Computed values

MgO, Al–vacancy defect pair (Al(Mg)–V(Mg)), charge 0, spin 1/2, about Cs symmetry, nucleus: Mg with 6 O at 2.00 to 2.22 Å, 2.22 Å from the atom with the most spin by PBEsol on HSE06 geometries (remark: HSE06, which gave the structure, may spread the hole too far; its structure isn't quite that of the measured centre) => ²⁵Mg quadrupolar coupling constant CQ 2.17 MHz, local spin population from Voronoi analysis 0.006 electrons
monoclinic Ga2O3, Mg–Mg defect pair (Mg(Ga)–Mg(Ga)), charge +1, spin 3/2, on the Ga site with 6 O at a mean 2.00 Å and the Ga site with 6 O at a mean 2.00 Å, about C1 symmetry, nucleus: Mg with 6 O at 2.01 to 2.15 Å, part of the defect, 3.58 Å from the atom with the most spin by r2SCAN on HSE06 geometries => ²⁵Mg quadrupolar coupling constant CQ -4.24 MHz, local spin population from Voronoi analysis -0.004 electrons
h-BN (space group P63/mmc), Mg on B's site next to interstitial H, at the measured lattice, charge +1, spin 1/2, about C1 symmetry, nucleus: Mg with 4 N at 1.96 to 2.12 Å and 1 H at 2.12 Å, part of the defect, 2.0 Å from the atom with the most spin by PBEsol on HSE06 geometries => ²⁵Mg quadrupolar coupling constant CQ -10.4 MHz, local spin population from Voronoi analysis 0.004 electrons